- monoclinic Mn₃Zn₂Ga₂ (C2/m): PET-OMat-S (machine-learned potential) (remark: without LO-TO splitting) highest phonon wavenumber at q = 0 (without LO–TO splitting) 229 1/cm
- trigonal La₂YLu₃O₉ (P3m1), S-for-O substitution (site 7 of 9), 2.78% S doping: HSE03 calculated largest energy gap near the Fermi level 4.645 eV, calculated E_gap (HOMO-LUMO) 4.645 eV
- tetragonal CaNi₄Si₂ (P4₂/mnm), (001) slab, film thickness 7.2 Å: r²SCAN workfunction 3.87 eV
- Ba3Al2Ge2 (Immm), (100) surface, 10.8 Å film: r²SCAN surface energy per unit area 0.81 J m⁻²
- rhombohedral InAlSe₃ (R3m): LDA (remark: without LO-TO splitting) highest phonon wavenumber at q = 0 (without LO–TO splitting) 422 1/cm
- tetragonal K₂MnCl₄Br₂ (I4/mmm), (101) slab, film thickness 5.7 Å: PBEsol+U+SOC E_vac − E_CBM 5.83 eV
- SrLaAg2Ge2 (P-3m1): HSE06 D(E) averaged from about 0.4 eV below to about 0.4 eV above EF 0.479 states/eV per atom
- In4Se3S, sheet: r²SCAN (remark: doubtful) E_vac − E_CBM 4.26 eV